Computed values

LDA gives the (11-20) surface of GaBP2 (space group R3m) (5.2 Å film) a mean distance to the nearest neighbour of 1.994 Å, a distance between the film's outermost nuclei of 4.159 Å and a shortest distance between two atoms of 1.871 Å.